Computed values

AlSi$_{2}$B$_{4}$O$_{6}$N$_{4}$H (space group P-1) was studied in G0W0 with the Bethe-Salpeter equation (from r²SCAN), where its lowest direct excitonic transition energy from G₀W₀ and the Bethe–Salpeter equation equals 5.70 eV and its calculated exciton binding energy included in the optical gap equals 1.28 eV.
LiSi$_{2}$P$_{3}$ (space group Cmc2$_{1}$) was studied in G0W0 with the Wannier-Mott model (from r²SCAN) (remark: with the binding by the Wannier-Mott model), where its lowest direct excitonic transition energy from G₀W₀ and the Bethe–Salpeter equation equals 2.52 eV.
Al$_{5}$Si$_{4}$C$_{4}$N$_{5}$ (space group P3m1) was studied in G0W0 with the Bethe-Salpeter equation (from r²SCAN), where its lowest direct excitonic transition energy from G₀W₀ and the Bethe–Salpeter equation equals 2.55 eV and its calculated exciton binding energy included in the optical gap equals 0.21 eV.
NaKS$_{4}$ (space group I-42d) was studied in G0W0 with the Bethe-Salpeter equation (from r²SCAN), where its lowest direct excitonic transition energy from G₀W₀ and the Bethe–Salpeter equation equals 2.85 eV and its calculated exciton binding energy included in the optical gap equals 1.13 eV.
TiThO$_{4}$ (space group I4$_{1}$/a) was studied in G0W0 with the Bethe-Salpeter equation (from r²SCAN), where its lowest direct excitonic transition energy from G₀W₀ and the Bethe–Salpeter equation equals 5.10 eV and its calculated exciton binding energy included in the optical gap equals 0.97 eV.
MoV$_{2}$HfO$_{10}$ (space group Pc) was studied in G0W0 with the Bethe-Salpeter equation (from r²SCAN), where its lowest direct excitonic transition energy from G₀W₀ and the Bethe–Salpeter equation equals 3.16 eV and its calculated exciton binding energy included in the optical gap equals 0.83 eV.
Within G0W0 with the Bethe-Salpeter equation (from r²SCAN), Nb$_{2}$BaO$_{6}$ (space group P-31m) is found to have a lowest direct excitonic transition energy from G₀W₀ and the Bethe–Salpeter equation of 4.66 eV and a calculated exciton binding energy included in the optical gap of 0.98 eV.
Within G0W0 with the Bethe-Salpeter equation (from r²SCAN), Zr$_{3}$O$_{3}$N$_{2}$ (space group Cmcm) is found to have a lowest direct excitonic transition energy from G₀W₀ and the Bethe–Salpeter equation of 4.13 eV and a calculated exciton binding energy included in the optical gap of 0.43 eV.
SiSe2 (space group I-42d) was studied in G0W0 with the Bethe-Salpeter equation (from r²SCAN), where its lowest direct excitonic transition energy from G₀W₀ and the Bethe–Salpeter equation equals 3.96 eV and its calculated exciton binding energy included in the optical gap equals 0.17 eV.
Within G0W0 with the Bethe-Salpeter equation (from r²SCAN), CdCa$_{2}$O$_{3}$ (space group C2/m) is found to have a lowest direct excitonic transition energy from G₀W₀ and the Bethe–Salpeter equation of 4.41 eV and a calculated exciton binding energy included in the optical gap of 0.30 eV.
Ac4O3I4 (space group Pmm2) was studied in G0W0 with the Bethe-Salpeter equation (from r²SCAN), where its lowest direct excitonic transition energy from G₀W₀ and the Bethe–Salpeter equation equals 1.51 eV and its calculated exciton binding energy included in the optical gap equals 0.26 eV.
Within G0W0 with the Bethe-Salpeter equation (from r²SCAN), V$_{3}$InHg$_{2}$Ag$_{2}$O$_{12}$ (space group Cc) is found to have a lowest direct excitonic transition energy from G₀W₀ and the Bethe–Salpeter equation of 2.68 eV.